compound & symmetry & system & functional & result \\
\hline
Mo$_{2}$As$_{3}$ & C2/m, No. 12 & (001) plane strained biaxially by -1.6% & DFT (LDA) & D(E) averaged from about 0.2 eV below to about 0.2 eV above E$_{F}$ 0.409 states/eV per atom \\
Ta$_{4}$Nb$_{3}$W & P4/mmm, No. 123 & uniaxial [100] strain of +1.6% & DFT-PBEsol & D(E) averaged from about 0.2 eV below to about 0.2 eV above E$_{F}$ 1.228 states/eV per atom; total energy per atom referenced to zero strain 2.627 meV per atom; uniaxial stress (+ tensile, − compressive) 2.974 GPa \\
VCr$_{7}$ & P4/mmm, No. 123 & - & DFT-HSE06 & D(E) averaged from about 0.2 eV below to about 0.2 eV above E$_{F}$ 0.460 states/eV per atom \\
Ru$_{2}$NiAl$_{2}$ & I4mm, No. 107 & uniaxial [001] strain of -1.2% & LAK & D(E) averaged from about 0.2 eV below to about 0.2 eV above E$_{F}$ 0.923 states/eV per atom \\